Computed values

r²SCAN gives Ta2Ga2C (No. 194) a magnetic moment of 0.0 μB/atom.

r2SCAN+rVV10 predicts that 2H-LiNbSe2 has a magnetic moment of 0.0 μB/atom.

r²SCAN predicts that CsPt4Cd4 (No. 123) has a magnetic moment of 0.0 μB/atom.

r²SCAN gives Na2Ba3Ca5B6N12 (P-1) a magnetic moment of 0.0 μB/atom.